Calculated properties

compound; system; theory; Cl-Hf-Cp angle (max.) [°]
gaseous HfCpCl3⁺; doublet, cation of: trichloro(cyclopentadienyl)hafnium; ωB97X-D3(BJ); 113